DFT results

| Formula | System | Theory | Remark | Result |
|---|---|---|---|---|
| (101) face of α-cristobalite (SiO₂) bearing 4.9 single silanols (≡Si–OH) per square nanometre | reaction O-SiH3* + H → O-SiH2* + H2 (hydrogen abstraction by a radical; following O-H* + SiH3(NiPr2) → O-SiH3* + HNiPr2; the grafted Si is bonded to one O of the surface), cell area 1.63 nm² | transition-state theory on RPBE//r2SCAN+rVV10 | not checked against measurements | common logarithm of the reaction rate in s⁻¹ per open site under 1 Torr of reactant gas at 100 °C 4.3; common logarithm of the reaction rate in s⁻¹ per open site under 1 Torr of reactant gas at 200 °C 4.5; common logarithm of the reaction rate in s⁻¹ per open site under 1 Torr of reactant gas at 300 °C 4.7; common logarithm of the reaction rate in s⁻¹ per open site under 1 Torr of reactant gas at 400 °C 4.8 |
| amorphous HfO2 with 6.7 OH per nm² | reaction [C5H7O2]* + HfCl4 → Cl* + [C5H7O2]HfCl3* at a full inhibitor layer of acetylacetone (enol) (bound by Hacac + OH* → C5H7O2* + H2O; 3.3 per nm²), 1.19 nm² cell | r2SCAN+rVV10 | not checked against measurements; in the adsorbed product the ligand only bridges to the surface; one patch of a glass that a learned potential made | reaction energy with the products still adsorbed, referenced to the separated reactants -1.84 eV |